First-principles data

At the r2SCAN meta-GGA level, an O atom (bonded to 2 In and 1 Ga; 2.86 Å from the defect) at interstitial H (charge -1; as H on metal; nearest metals Ga at 1.6 Å, In at 2.0 Å, Ga at 2.9 Å, Ga at 3.1 Å and Ga at 3.1 Å) in amorphous InGaZnO4 of low density (5.24 g/cm³) (remark: such values missed their lab check; a learned potential made the glass; usually not the lowest form at this charge) shows a ¹⁷O quadrupole coupling constant (C_Q) of 4.30 MHz and an asymmetry parameter η of the electric field gradient tensor of 0.74.